First-principles data

Q: What does transition-state theory on PBEsol with r²SCAN+rVV10's prefactor give for an adsorbed Ta monomer at a type-B step (triangular microfacet) on Ir(111) (remark: the same calculation in r2SCAN+rVV10 missed its lab check on barriers)?
A: The rate per path of descending the step by a hop (25 °C) is 2.5e-05 s⁻¹, the rate per path of descending the step by a hop (100 °C) is 0.065 s⁻¹, the rate per path of descending the step by a hop (250 °C) is 530 s⁻¹ and the rate per path of descending the step by a hop (400 °C) is 77000 s⁻¹.

Task: estimate the transition-state theory on r²SCAN+rVV10 with PBEsol's prefactor result for a single Zn adatom at an A step (with a square microfacet) of Rh(111) (remark: this method missed its lab check on barriers; the slab's magnetism may be an artefact).
Answer: rate per path of descending the step by a hop (25 °C) 2.8e+07 s⁻¹, rate per path of descending the step by a hop (100 °C) 2.6e+08 s⁻¹, rate per path of descending the step by a hop (250 °C) 3.4e+09 s⁻¹ and rate per path of descending the step by a hop (400 °C) 1.4e+10 s⁻¹

Task: estimate the transition-state theory on RPBE with r²SCAN+rVV10's prefactor result for a stepped Mo(110) surface with a single Zr adatom at a close-packed step (remark: the same calculation in r2SCAN+rVV10 missed its lab check on barriers).
Answer: rate per path of descending the step by a hop (25 °C) 9.6e-11 s⁻¹, rate per path of descending the step by a hop (100 °C) 3.2e-06 s⁻¹, rate per path of descending the step by a hop (250 °C) 0.45 s⁻¹ and rate per path of descending the step by a hop (400 °C) 320 s⁻¹

Q: What does transition-state theory on r²SCAN+rVV10 give for a stepped Al(100) surface with a single Cr adatom at a close-packed step (remark: this method missed its lab check on barriers)?
A: The rate per path of descending the step by a hop (25 °C) is 0.00087 s⁻¹, the rate per path of descending the step by a hop (100 °C) is 1.3 s⁻¹, the rate per path of descending the step by a hop (250 °C) is 5300 s⁻¹ and the rate per path of descending the step by a hop (400 °C) is 540000 s⁻¹.

Q: What does transition-state theory on PBEsol with r²SCAN+rVV10's prefactor give for a single Mg adatom at a close-packed step of Au(100) (remark: the same calculation in r2SCAN+rVV10 missed its lab check on barriers)?
A: The rate per path of descending the step by a hop (25 °C) is 0.0045 s⁻¹, the rate per path of descending the step by a hop (100 °C) is 5.1 s⁻¹, the rate per path of descending the step by a hop (250 °C) is 15000 s⁻¹ and the rate per path of descending the step by a hop (400 °C) is 1.3e+06 s⁻¹.

Task: estimate the transition-state theory on r²SCAN+rVV10 result for a stepped Ag(100) surface with a single Ti adatom at a close-packed step (remark: this method missed its lab check on barriers; the adatom is metastable, as it's lower once it enters or rearranges the surface).
Answer: rate per path of descending the step by a hop (25 °C) 0.016 s⁻¹, rate per path of descending the step by a hop (100 °C) 13 s⁻¹, rate per path of descending the step by a hop (250 °C) 28000 s⁻¹ and rate per path of descending the step by a hop (400 °C) 2e+06 s⁻¹

Q: What does transition-state theory on PBEsol give for a stepped V(110) surface with a single Au adatom at a close-packed step (remark: the same calculation in r2SCAN+rVV10 missed its lab check on barriers; a lower route may have been missed)?
A: The rate per path of descending the step by a hop (25 °C) is 18 s⁻¹, the rate per path of descending the step by a hop (100 °C) is 2800 s⁻¹, the rate per path of descending the step by a hop (250 °C) is 850000 s⁻¹ and the rate per path of descending the step by a hop (400 °C) is 2e+07 s⁻¹.

Task: estimate the transition-state theory on r²SCAN+rVV10 result for an adsorbed Mg monomer at a type-B step (triangular microfacet) on Cu(111) (remark: this method missed its lab check on barriers).
Answer: rate per path of descending the step by a hop (25 °C) 71000 s⁻¹, rate per path of descending the step by a hop (100 °C) 2.3e+06 s⁻¹, rate per path of descending the step by a hop (250 °C) 1.2e+08 s⁻¹ and rate per path of descending the step by a hop (400 °C) 1.1e+09 s⁻¹

Q: What does transition-state theory on RPBE with r²SCAN+rVV10's prefactor give for a single Ta adatom at a B step (with a triangular microfacet) of Os(0001) (remark: the same calculation in r2SCAN+rVV10 missed its lab check on barriers)?
A: The rate per path of descending the step by a hop (25 °C) is 3.7e-06 s⁻¹, the rate per path of descending the step by a hop (100 °C) is 0.014 s⁻¹, the rate per path of descending the step by a hop (250 °C) is 170 s⁻¹ and the rate per path of descending the step by a hop (400 °C) is 31000 s⁻¹.

Task: estimate the transition-state theory on r²SCAN+rVV10 with PBEsol's prefactor result for a single Hf adatom at an A step (with a square microfacet) of Ru(0001) (remark: this method missed its lab check on barriers; the slab's magnetism may be an artefact).
Answer: rate per path of descending the step by a hop (25 °C) 0.027 s⁻¹, rate per path of descending the step by a hop (100 °C) 16 s⁻¹, rate per path of descending the step by a hop (250 °C) 23000 s⁻¹ and rate per path of descending the step by a hop (400 °C) 1.3e+06 s⁻¹

Q: What does transition-state theory on PBEsol give for an adsorbed In monomer at a type-B step (triangular microfacet) on Pd(111) (remark: the same calculation in r2SCAN+rVV10 missed its lab check on barriers; the program warned about an electronic state)?
A: The rate per path of descending the step by a hop (25 °C) is 160000 s⁻¹, the rate per path of descending the step by a hop (100 °C) is 4e+06 s⁻¹, the rate per path of descending the step by a hop (250 °C) is 1.6e+08 s⁻¹ and the rate per path of descending the step by a hop (400 °C) is 1.2e+09 s⁻¹.

Q: What does transition-state theory on r²SCAN+rVV10 with PBEsol's prefactor give for a single Zr adatom at an A step (with a square microfacet) of Hf(0001) (remark: this method missed its lab check on barriers; the slab's magnetism may be an artefact; the prefactor is assumed, and may be tenfold off)?
A: The rate per path of descending the step by a hop (25 °C) is 8.6e-16 s⁻¹, the rate per path of descending the step by a hop (100 °C) is 3e-10 s⁻¹, the rate per path of descending the step by a hop (250 °C) is 0.00062 s⁻¹ and the rate per path of descending the step by a hop (400 °C) is 2.0 s⁻¹.

Task: estimate the transition-state theory on RPBE with r²SCAN+rVV10's prefactor result for a stepped W(110) surface with a single Fe adatom at a close-packed step (remark: the same calculation in r2SCAN+rVV10 missed its lab check on barriers).
Answer: rate per path of descending the step by a hop (25 °C) 0.00035 s⁻¹, rate per path of descending the step by a hop (100 °C) 0.57 s⁻¹, rate per path of descending the step by a hop (250 °C) 2600 s⁻¹ and rate per path of descending the step by a hop (400 °C) 270000 s⁻¹

Task: estimate the transition-state theory on PBEsol result for a single Zr adatom at an A step (with a square microfacet) of Ti(0001) (remark: the same calculation in r2SCAN+rVV10 missed its lab check on barriers; the program warned about an electronic state).
Answer: rate per path of descending the step by a hop (25 °C) 3e-15 s⁻¹, rate per path of descending the step by a hop (100 °C) 6.9e-10 s⁻¹, rate per path of descending the step by a hop (250 °C) 0.00089 s⁻¹ and rate per path of descending the step by a hop (400 °C) 2.2 s⁻¹

Task: estimate the transition-state theory on r²SCAN+rVV10 with PBEsol's prefactor result for an adsorbed Fe monomer at a type-B step (triangular microfacet) on Pt(111) (remark: this method missed its lab check on barriers; the slab's magnetism may be an artefact).
Answer: rate per path of descending the step by a hop (25 °C) 14 s⁻¹, rate per path of descending the step by a hop (100 °C) 2600 s⁻¹, rate per path of descending the step by a hop (250 °C) 1e+06 s⁻¹ and rate per path of descending the step by a hop (400 °C) 2.8e+07 s⁻¹

Task: estimate the transition-state theory on r²SCAN+rVV10 result for a single Bi adatom at an A step (with a square microfacet) of Zn(0001) (remark: this method missed its lab check on barriers; only a scale, as the barrier is under 3 kT).
Answer: rate per path of descending the step by a hop (25 °C) 1.7e+11 s⁻¹, rate per path of descending the step by a hop (100 °C) 2.6e+11 s⁻¹, rate per path of descending the step by a hop (250 °C) 4.2e+11 s⁻¹ and rate per path of descending the step by a hop (400 °C) 5.5e+11 s⁻¹